CH3CH(CH3)CH2C(CH3)CH3(a) → CH3CH(CH3)CHC(CH3)CH3(a) + H(a) on the Ru(10-11) facet
functional: harmonic transition-state theory on optB88-vdW//rev-vdW-DF2
remark: the same calculation in rev-vdW-DF2 missed its lab check on barriers
log10 of the forward rate constant in s⁻¹ at 200 °C: 12.6
log10 of the forward rate constant in s⁻¹ at 300 °C: 12.7
log10 of the forward rate constant in s⁻¹ at 400 °C: 12.8
lg(k_rev/s⁻¹) at 300 °C, site-normalised, unit coverages: 7.4

CHCHCHCHCHCH* → CHCHCHCH* + C2H2* on Mo(110)
functional: harmonic transition-state theory on RPBE//rev-vdW-DF2
log10 of the forward rate constant in s⁻¹ at 200 °C: 8.0
log10 of the forward rate constant in s⁻¹ at 300 °C: 8.9
log10 of the forward rate constant in s⁻¹ at 400 °C: 9.5
lg(k_rev/s⁻¹) at 300 °C, site-normalised, unit coverages: -1.4